DFT results

Within WC, a neutral P vacancy (site 4 of 5) in B6P5As in Cm (36-atom cell, from the pure elements) (remark: doubtful: it includes the strain energy of another functional's geometry) is found to have a formation enthalpy of 5.93 eV.
Within r²SCAN, a neutral As-on-Al antisite in wurtzite AlAs in P63mc (36-atom cell, Al-rich) (remark: doubtful: it includes the strain energy of another functional's geometry) is found to have a formation enthalpy of 3.98 eV.